At the r2SCAN level, orthorhombic FeNiSiO4 (Imma, orthorhombic) shows a magnetic moment of 0.86 μB/atom.
At the r2SCAN level, orthorhombic AuMgF7 (Imma, orthorhombic) shows a volume of 14.7 Å³/atom.